Q: What does CCSD(T)//ωB97X-D3(BJ) give for the gas-phase dissociative ionization e⁻ + SeH(NEt2) → Se(NEt2)⁺ + H + 2 e⁻ (remark: not checked against measurements)?
A: The thermochemical reaction threshold ΔE(0 K) is 10.12 eV.

Task: estimate the PBE0-D3(BJ)//ωB97X-D3(BJ) result for the gas-phase dissociative electron attachment e⁻ + Zr(NHtBu)(OMe)3 → Zr(OMe)3 + NHtBu⁻ (remark: not checked against measurements).
Answer: thermochemical reaction threshold ΔE(0 K) 3.26 eV

Q: What does CCSD(T)//ωB97X-D3(BJ) give for the gas-phase dissociative ionization e⁻ + Ir(CO)(PMe3) → Ir(PMe3) + CO⁺ + 2 e⁻ (remark: not checked against measurements)?
A: The thermochemical reaction threshold ΔE(0 K) is 16.20 eV.

Task: estimate the CCSD(T)//ωB97X-D3(BJ) result for the gas-phase dissociative ionization e⁻ + SiI(NMe2)2 → SiI(NMe2)⁺ + NMe2 + 2 e⁻ (remark: not checked against measurements).
Answer: thermochemical reaction threshold ΔE(0 K) 10.27 eV

Q: What does r²SCAN-D4//ωB97X-D3(BJ) give for the gas-phase dissociative electron attachment e⁻ + MnEt(CO)4 → Mn(CO)4⁻ + C2H5 (remark: not checked against measurements)?
A: The thermochemical reaction threshold ΔE(0 K) is -0.02 eV.

Task: estimate the CCSD(T)//ωB97X-D3(BJ) result for the gas-phase dissociative ionization e⁻ + ZnCl2(NCMe) → ZnCl2 + MeCN⁺ + 2 e⁻ (NCMe: acetonitrile) (remark: not checked against measurements).
Answer: thermochemical reaction threshold ΔE(0 K) 12.80 eV

Task: estimate the PBE0-D3(BJ)//ωB97X-D3(BJ) result for the gas-phase dissociative electron attachment e⁻ + Fe(iPr-amd)2 → Fe(iPr-amd)⁻ + iPr-amd (iPr-amd: N,N'-diisopropylacetamidinato) (remark: not checked against measurements).
Answer: thermochemical reaction threshold ΔE(0 K) 3.83 eV

Task: estimate the PBE0-D3(BJ)//ωB97X-D3(BJ) result for the gas-phase ion-pair formation e⁻ + Ni(vtms)(CO)3 → Ni(CO)3⁻ + SiMe3(vinyl)⁺ + e⁻ (vtms: vinyltrimethylsilane) (remark: not checked against measurements; the double hybrid and the other functionals disagree).
Answer: thermochemical reaction threshold ΔE(0 K) 8.50 eV